Calculated properties

When Ga₄GeSb₂Te (space group I4̄2m) is calculated with r2SCAN's bands fitted to HSE06's (with spin-orbit coupling), the input bandgap (HSE06+SOC) is 0.74 eV. We ran r2SCAN's bands fitted to HSE06's (with spin-orbit coupling) on CuHg₂AlTe₄ (space group Pmn2₁) and found that its input bandgap (HSE06+SOC) is 0.80 eV. When SbPO₄ (space group P2₁/m) is calculated with r2SCAN's bands fitted to HSE06's (with spin-orbit coupling), the input bandgap (HSE06+SOC) is 5.42 eV. We ran r2SCAN's bands fitted to HSE06's (with spin-orbit coupling) on Cd5OS4 (space group I-4m2) and found that its input bandgap (HSE06+SOC) is 1.70 eV. When AlTe (space group P63/mmc) is calculated with r2SCAN's bands fitted to HSE06's (with spin-orbit coupling), the input bandgap (HSE06+SOC) is 1.03 eV. We ran r2SCAN's bands fitted to HSE06's (with spin-orbit coupling) on orthorhombic ZnSnN₂ (space group Pna2₁) and found that its input bandgap (HSE06+SOC) is 1.35 eV. We ran r2SCAN's bands fitted to HSE06's (with spin-orbit coupling) on TaI₂Br₂ (space group Immm) and found that its input bandgap (HSE06+SOC) is 1.70 eV. We ran r2SCAN's bands fitted to HSE06's (with spin-orbit coupling) on Ga₄SnSe₇ (space group Pc) and found that its input bandgap (HSE06+SOC) is 2.57 eV. When KYTe₂ (space group R3̄m) is calculated with r2SCAN's bands fitted to HSE06's (with spin-orbit coupling), the input bandgap (HSE06+SOC) is 1.66 eV. We ran r2SCAN's bands fitted to HSE06's (with spin-orbit coupling) on InI₂ (space group Pnna) and found that its input bandgap (HSE06+SOC) is 2.06 eV. We ran r2SCAN's bands fitted to HSE06's (with spin-orbit coupling) on Ag2ZnGeS4 (space group Pc) (temperature: 600, bands: hse06, carriers: electrons, doping: 19) and found that its input bandgap (HSE06+SOC) is 2.29 eV. When Ga₄SiSb₂Se (space group I4̄2m) is calculated with r2SCAN's bands fitted to HSE06's (with spin-orbit coupling), the input bandgap (HSE06+SOC) is 0.70 eV.